{"compound": "gaseous V(SiH3)3", "system": "name: tris(silyl)vanadium", "method": "PBE0-D3(BJ)//ωB97X-D3(BJ)", "remark": "not checked against measurements", "vertical ionization potential [eV]": 7.01, "adiabatic ionization energy (rearranged cation) [eV]": 5.63, "electron affinity at the fixed neutral geometry [eV]": 1.13, "adiabatic EA [eV]": 2.63, "anion vertical detachment energy [eV]": 3.19}
{"compound": "MnP-type WP", "space_group": "Pnma", "system": "r2SCAN structure, axes b < a < c", "method": "LAK", "G/A (ballistic) across (001) [×10¹⁵ S/m²]": 0.305, "G/A (ballistic) across (100) [×10¹⁵ S/m²]": 0.486, "G/A (ballistic) across (010) [×10¹⁵ S/m²]": 0.421, "G/A (ballistic) across (110) [×10¹⁵ S/m²]": 0.444, "G/A (ballistic) across (101) [×10¹⁵ S/m²]": 0.419, "G/A (ballistic) across (011) [×10¹⁵ S/m²]": 0.410}